compound; space group; theory; largest lasting magnetic moment of any d shell in the paramagnetic regime [μ_B]; highest instantaneous on-site magnetic moment of the d electrons [μ_B]; m*/m_band
orthorhombic Hf2PtNi; Amm2; PBEsol+DMFT; 0.021; 1.046; 1.042